[r2SCANh] CdI2-type TiCl2 (P-3m1): calculated minimum direct energy gap = 2.32 eV
[B3LYP] VAg2I3O11 (Pbca), on the r2SCAN+rVV10 structure: calculated minimum direct energy gap = 2.38 eV